DFT results

## hexagonal La$_{2}$O$_{3}$, aluminum at the lanthanum position neighboring an oxygen self-interstitial
r²SCAN results
remark: the host may rearrange around Al_La–O_i(+2); the host may rearrange around O_i(+2)
E$_{b}$ (Al$_{\mathrm{La}}$ (q = 0) + O$_{\mathrm{i}}$ (q = +2) -> (Al$_{\mathrm{La}}$–O$_{\mathrm{i}}$) (q = +2), energy cost of separating the pair): 0.60 eV

## YSc$_{3}$O$_{6}$ [#206], yttrium vacancy
r²SCAN with HSE06 band edges results
full width at half maximum of the emission band at room temperature for electron capture at charge -2: 0.69 eV

## geikielite (MgTiO3) [R-3], Li on Mg's site
r²SCAN with HSE06 band edges results
full width at half maximum of the emission band at room temperature for electron capture at charge 0: 0.71 eV

## cuprite (Cu$_{2}$O), nitrogen at the oxygen position neighboring sodium at the copper position
HSE results
E$_{b}$ (N$_{\mathrm{O}}$ (q = 0) + Na$_{\mathrm{Cu}}$ (q = 0) -> (N$_{\mathrm{O}}$–Na$_{\mathrm{Cu}}$) (q = 0), energy cost of separating the pair): -0.33 eV
E$_{b}$ (N$_{\mathrm{O}}$ (q = -1) + Na$_{\mathrm{Cu}}$ (q = 0) -> (N$_{\mathrm{O}}$–Na$_{\mathrm{Cu}}$) (q = -1), energy cost of separating the pair): -0.89 eV